Calculated properties

crystal; symmetry; case; functional; result
TaCoGe; P4/nmm; -; PBEsol; lowest optical phonon at the zone centre (negative if imaginary) 93.54 cm⁻¹
VWRhPt; Pmmm; sheared by +1.5% between the [100] and [001] axes; PBEsol; lowest optical phonon at the zone centre (negative if imaginary) 111.4 cm⁻¹
cubic dimagnesium silicide; -; +2% biaxial strain parallel to (001); r2SCAN; lowest optical phonon at the zone centre (negative if imaginary) 245.2 cm⁻¹
AgScSnO4; I-4; -; r2SCAN; "lowest optical phonon at the zone centre (negative if imaginary) 53.39 cm⁻¹; mean electronic relative permittivity 3.413; long-wavelength refractive index (mean over directions) 1.847"
Au6Sb3Te2Se; Cm; -; PBEsol; lowest optical phonon at the zone centre (negative if imaginary) 42.18 cm⁻¹
Be6S5O; P31m; -; PBEsol; "lowest optical phonon at the zone centre (negative if imaginary) 170.8 cm⁻¹; mean electronic relative permittivity 5.346; long-wavelength refractive index (mean over directions) 2.312; birefringence (extraordinary less ordinary index) 0.025"
PdNiSn; P4/nmm; -; PET-OMat-S (machine-learned potential); lowest optical phonon at the zone centre (negative if imaginary) 52.48 cm⁻¹
Al4AsS3; I4/mmm; +3.6% uniaxial strain along [001]; PBEsol; lowest optical phonon at the zone centre (negative if imaginary) -79.81 cm⁻¹